Simulation summary

At the DFT (PBE) level, Sn3Se4 [Pbam] shows a ρ of 5.28 g cm⁻³, a cohesive energy (E_coh) of 3.24 eV atom⁻¹ and a DOS at EF of 0.13 per eV per atom.
According to r2SCAN+U, Ba2MnTcO6 [Pnnm] has a ρ of 6.05 g cm⁻³.
At the r2SCAN meta-GGA level, LiO3 [P42nm] shows a ρ of 2.03 g cm⁻³, an energy above the convex hull of competing phases of 180 meV per atom and a cohesive energy (E_coh) of 3.12 eV atom⁻¹.
At the r2SCAN meta-GGA level, PdPtBr4 [P-1] shows a ρ of 6.04 g cm⁻³, an energy above the convex hull of competing phases of 10 meV per atom and a cohesive energy (E_coh) of 2.88 eV atom⁻¹.
At the r2SCAN meta-GGA level, Ti4TaP5 [P-6m2] shows a ρ of 5.63 g cm⁻³, an energy above the convex hull of competing phases of 6 meV per atom, a cohesive energy (E_coh) of 5.61 eV atom⁻¹ and a DOS at EF of 0.33 per eV per atom.
At the r2SCAN meta-GGA level, TlTaO3 [Pm-3m] shows a ρ of 10.88 g cm⁻³, an energy above the convex hull of competing phases of 98 meV per atom and a cohesive energy (E_coh) of 6.09 eV atom⁻¹.
According to r2SCAN meta-GGA, RbCuO2 [Cmcm] has a ρ of 3.87 g cm⁻³, an energy above the convex hull of competing phases of -95 meV per atom and a cohesive energy (E_coh) of 3.72 eV atom⁻¹.
According to r2SCAN meta-GGA, CdMn3S4 [Pmn21] has a ρ of 3.75 g cm⁻³, an energy above the convex hull of competing phases of 10 meV per atom and a cohesive energy (E_coh) of 3.85 eV atom⁻¹.